1. BaAgSb (space group P6<sub>3</sub>/mmc, hexagonal), Ag self-interstitial (Ag<sub>i</sub>): HSE06 (1+/0) charge transition level above the VBM 0.51 eV, (1+/0) charge transition level below the CBM 0.00 eV
2. Ag<sub>2</sub>Ga<sub>2</sub>TeS<sub>3</sub>(001) (space group C2, monoclinic), terminated by Ag over Te, from the bulk band edges: r2SCAN electron affinity 4.1 eV
3. Zr4N (space group Cmce), (110) surface, ending in half a plane of N over 2 Zr: r2SCAN outward shift δz of outer N atoms with respect to mid-slab -1.30 Å
4. Zr<sub>2</sub>Al<sub>4</sub>C<sub>5</sub> (space group R-3m, rhombohedral), neutral vacant Al site (VAl), site 6c at 0 0 0.09, Al-rich: r2SCAN energy of formation 3.2 eV
5. RbCdCl<sub>3</sub> (rubidium cadmium trichloride) (space group Pnma, orthorhombic), O atom occupying a Cl lattice site (OCl), site 4c at 0.47 0.25 0.1: r2SCAN+rVV10 with HSE06 band edges number of unpaired electrons (q = +1) 0.00, number of unpaired electrons (q = 0) 1, number of unpaired electrons (q = -1) 0.00
6. w-boron monoarsenide(11-20), terminated by BAs over BAs: r2SCAN surface energy σ 1.3 J/m²
7. hexagonal La2O3 (space group P-3m1), Ge on La's site next to Hf on La's site: HSE06 (remark: the host may rearrange around Ge_La–Hf_La(-2)) pairing energy for (Ge<sub>La</sub>-Hf<sub>La</sub>)[2-] formed from Ge<sub>La</sub>[3-] + Hf<sub>La</sub>[1+] (positive if bound) 0.80 eV
8. Nb<sub>2</sub>Ru<sub>3</sub>Ge<sub>2</sub>(10-11) (space group R3m, rhombohedral), terminated by Ge over Ru, Nb, Ru, Ge and Ru, from the bulk band edges: r2SCAN electron affinity 4.2 eV